DFT results

When Li8Te3S (space group Pm-3m) is calculated with GW (G0W0@PBE), the computed energy gap is 3.59 eV.

We ran DFT-HSE06 on a (010) slab of NbTa2Sc3C6 (space group C2/m) (4.8 Å film) and found that its computed energy gap is 0.00 eV.